First-principles data

DFT-r2SCAN run on Sc2TaRh5B2 (P4/mbm) finished: density of states at the Fermi energy = 0.31 per eV per atom
DFT-r2SCAN run on Y2Ir5InGa2 (P4/mbm) finished: density of states at the Fermi energy = 0.41 per eV per atom
DFT-r2SCAN run on La2Ni16Al (R3m) finished: density of states at the Fermi energy = 0.97 per eV per atom
DFT-r2SCAN run on Zr3MnSi2 (Pnma) finished: density of states at the Fermi energy = 0.56 per eV per atom
DFT-r2SCAN run on Ru2GaB (Cmcm) finished: density of states at the Fermi energy = 0.31 per eV per atom
r2SCAN+rVV10 run on AgTa4Te8 (R-3m) finished: density of states at the Fermi energy = 0.57 per eV per atom
DFT-r2SCAN run on Rh4Pd5Si4 (I4/m) finished: density of states at the Fermi energy = 0.54 per eV per atom
r2SCAN+rVV10 run on Y8Ge3BiTe4 (R-3m) finished: density of states at the Fermi energy = 0.17 per eV per atom
DFT-r2SCAN run on CaYMgIn (F-43m) finished: density of states at the Fermi energy = 0.44 per eV per atom
DFT-r2SCAN run on Pd12AuB4 (Im-3) finished: density of states at the Fermi energy = 0.40 per eV per atom
DFT-r2SCAN run on Sc2Ni3Ga (P63/mmc) finished: density of states at the Fermi energy = 0.63 per eV per atom
DFT-r2SCAN run on ZnMn4Se8 (F-43m) finished: density of states at the Fermi energy = 0.34 per eV per atom